Mo(110) with one threefold-site O atom per two top-layer Mo atoms (2×1 periodicity), surface Mo atom (bonded to 2 O, H and 10 Mo; 1.1 Å below the adsorbate-free surface's top heavy atom) beside reacted HBr (split into Br (on Mo) and H (on Mo)), θ = 0.89 nm⁻²; PBEsol ΔSCF on r²SCAN+rVV10 geometries (remark: other products may be lower); BE(Mo 3d5/2) relative to the Fermi edge with single-line experimental calibration: 228.27 eV; Mo 3d5/2 core-level shift with respect to the substrate line: 0.37 eV